{"compound": "Na4Al3Si3O12I", "space_group": "No. 218", "method": "DFT-r2SCAN", "ΔH_f [eV atom⁻¹]": -2.87}
{"compound": "TaPt", "space_group": "No. 123", "method": "r²SCAN+rVV10", "ΔH_f [eV atom⁻¹]": -0.70}